Computed values

C6H10 [P-1, no. 2]
functional: r2SCAN+rVV10
ΔEf: -0.10 eV per atom

Cu3 Si1 Y2 [Fmmm, no. 69]
functional: r2SCAN
ΔEf: -0.45 eV per atom

ScCo2Ge4 [Pnma]
functional: r2SCAN
ΔEf: -0.30 eV per atom

Cl5 Cs1 Rb2 Sr1 [Immm, no. 71]
functional: r2SCAN+rVV10
ΔEf: -2.46 eV per atom

Al1 Pt2 Sc1 Sr1 [I-4m2, no. 119]
functional: r2SCAN
ΔEf: -1.09 eV per atom

Ba2 Bi2 Y1 [Ibam, no. 72]
functional: r2SCAN+rVV10
ΔEf: -1.00 eV per atom

Ag1 Br6 Cu1 Na2 [P1, no. 1]
functional: r2SCAN+rVV10
ΔEf: -0.89 eV per atom

Rb2KGdI6 [C2]
functional: r2SCAN+rVV10
ΔEf: -1.63 eV per atom

Y3NiRh2In3 [P-62m]
functional: r2SCAN
ΔEf: -0.76 eV per atom

O3 Te1 Y3 [R-3, no. 148]
functional: r2SCAN
ΔEf: -3.14 eV per atom

Cr1 P1 S3 Te1 [C2/m, no. 12]
functional: r2SCAN+rVV10
ΔEf: -0.48 eV per atom

BaCeW2N6 [Amm2]
functional: r2SCAN
ΔEf: -1.04 eV per atom